Compound & Case & Theory & Remark & Result \\
\hline
InGaZnO$_4$ (amorphous) & O atom (bonded to 1 In, 1 Ga and 1 Zn; 3.62 Å from the defect) at an O vacancy holding one H (charge -1; as H on metal; the missing O was bonded to 1 In, 1 Ga and 1 Zn; nearest metals Ga at 1.4 Å, In at 1.7 Å, Zn at 2.2 Å, Zn at 3.3 Å and In at 3.5 Å) & HSE06 on r²SCAN geometries & such values missed their lab check; a learned potential made the glass; metals trap two of the electrons, and in HSE06 such forms are almost never as stable as charge +1 & oxygen-17 quadrupolar coupling C_Q 4.74 MHz \\
amorphous gallium zinc oxide with an atomic Ga:Zn ratio of 2:1 & O atom (bonded to 2 Ga and 2 Zn; 3.98 Å from the defect) at an O vacancy (charge 0; the missing O was bonded to 3 Ga; nearest metals Ga at 1.4 Å, Ga at 1.6 Å, Ga at 2.3 Å, Zn at 3.2 Å and Ga at 3.3 Å) & LAK on r²SCAN geometries & such values missed their lab check; a learned potential made the glass & oxygen-17 quadrupolar coupling C_Q 2.41 MHz \\
non-crystalline In–Ga–Zn oxide with [In]:[Ga]:[Zn] = 1:1:4 & O atom (bonded to 1 In and 3 Zn; 3.06 Å from the defect) at an O vacancy holding one H (charge +1; as H on metal; the missing O was bonded to 4 Zn; nearest metals Zn at 2.0 Å, Zn at 2.0 Å, Zn at 2.0 Å, Zn at 3.0 Å and Zn at 3.4 Å) & HSE06 on r²SCAN geometries & such values missed their lab check; a learned potential made the glass & oxygen-17 quadrupolar coupling C_Q 4.69 MHz \\
non-crystalline In–Ga–Zn oxide with [In]:[Ga]:[Zn] = 5:1:3 & O atom (bonded to 4 In; 3.02 Å from the defect) at an O vacancy (charge +2; the missing O was bonded to 2 In and 1 Zn; nearest metals Zn at 2.2 Å, In at 2.3 Å, In at 2.7 Å, Zn at 3.2 Å and In at 3.3 Å) & r²SCAN & such values missed their lab check; a learned potential made the glass & oxygen-17 quadrupolar coupling C_Q -3.18 MHz; EFG asymmetry parameter η 0.42 \\
non-crystalline In–Ga–Zn oxide with [In]:[Ga]:[Zn] = 5:1:6 & O atom (bonded to 1 In and 3 Zn; 3.33 Å from the defect) at interstitial H (charge -1; as H on metal; nearest metals In at 1.9 Å, Zn at 1.9 Å, Zn at 3.0 Å, In at 3.1 Å and In at 3.3 Å) & r²SCAN & such values missed their lab check; a learned potential made the glass; usually not the lowest form at this charge & oxygen-17 quadrupolar coupling C_Q 3.84 MHz; EFG asymmetry parameter η 0.28 \\
amorphous In-Ga-Zn oxide (In:Ga:Zn = 3:1:2) & O atom (bonded to 2 In and 2 Zn; to 3 In and 1 Zn without the defect; 2.13 Å from the defect) at an O vacancy holding one H (charge +1; as H on metal; the missing O was bonded to 2 In and 2 Zn; nearest metals Zn at 1.8 Å, In at 2.1 Å, In at 2.5 Å, Zn at 2.6 Å and In at 3.1 Å) & r²SCAN & such values missed their lab check; a learned potential made the glass; the sign means little, as η is near 1 & oxygen-17 quadrupolar coupling C_Q -2.46 MHz; EFG asymmetry parameter η 0.90 \\
non-crystalline In–Ga–Zn oxide with [In]:[Ga]:[Zn] = 4:1:1 & O atom (bonded to 3 In and 1 Ga at 1.96 to 2.27 Å), defect-free, melt-quenched sample 3 & r²SCAN & such values missed their lab check; a learned potential made the glass & oxygen-17 quadrupolar coupling C_Q 2.09 MHz; EFG asymmetry parameter η 0.31 \\